{"compound": "Cl-covered Si(001)-2×1", "system": "neutral N atom on Si's site, 2.36 nm² cell", "method": "r2SCAN+rVV10", "remark": "this method missed its lab check; includes a rearrangement of the surface", "segregation energy from the ninth atomic layer to the third atomic layer (between the dimer rows) (negative if favourable) [eV]": 0.21, "segregation energy from the ninth atomic layer to the third atomic layer (under a dimer row) (negative if favourable) [eV]": -0.48, "segregation energy from the ninth atomic layer to the fourth atomic layer (between the dimer rows) (negative if favourable) [eV]": 0.16, "segregation energy from the ninth atomic layer to the fourth atomic layer (under a dimer row) (negative if favourable) [eV]": -0.30, "segregation energy from the ninth atomic layer to the sixth atomic layer (negative if favourable) [eV]": 0.01}